{"formula": "K₄ZnAs₂", "sg": "R3̄m", "xc": "DFT (PBEsol)", "formation energy [eV/atom]": -0.42}